Q: What does r2SCAN give for a neutral Cu monovacancy in BaCu2Si (space group #166) (32 atoms/cell)?
A: The density of electronic states g(E) within roughly 0.4 eV on either side of the Fermi level is 0.407 states/eV per atom.

Task: estimate the r²SCAN+SOC result for the Nb3B4 (100) surface (space group #71) (6.3 Å thick film) (remark: doubtful: it includes the strain energy of another functional's geometry).
Answer: surface energy σ 3.33 J/m^2

Task: estimate the vdW-DF2 result for Ta substituting for Ti in Zn2TiO4 (space group P4322) (1 in 4) (remark: doubtful: it includes the strain energy of another functional's geometry).
Answer: substitution energy 1.19 eV

Q: What does r²SCAN+rVV10 give for a neutral S monovacancy (site 2 of 4) in CdZnS2 (space group #8) (32 atoms/cell)?
A: The calculated largest E_g near the Fermi energy is 2.280 eV and the calculated E_gap (HOMO-LUMO) is 2.280 eV.

Q: What does r2SCAN give for Hf substituting for Ti (site 1 of 3) in Li3Ti4O8 (space group C2/m) (25% Hf)?
A: The density of electronic states g(E) within roughly 0.4 eV on either side of the Fermi level is 0.263 states/eV per atom.

Q: What does HSE06 give for the SrAuP (001) surface (space group #198) (13.1 Å thick film)?
A: The nearest-neighbor distance averaged over all atoms is 2.601 Å, the film thickness t from the outermost nuclear positions is 12.59 Å and the minimum distance between any two atoms is 2.330 Å.

Task: estimate the r2SCAN result for AuCu3 (space group I4/mmm).
Answer: cell parameter a 3.738 Å, lattice parameter c 7.465 Å, crystal density 12.34 g/cm³, nearest-neighbor distance averaged over all atoms 2.641 Å and minimum distance between any two atoms 2.641 Å

Q: What does PBEsol give for Pt5NiGe4 (space group Amm2)?
A: The lowest zone-center optical phonon frequency (negative if imaginary) is 52.93 1/cm.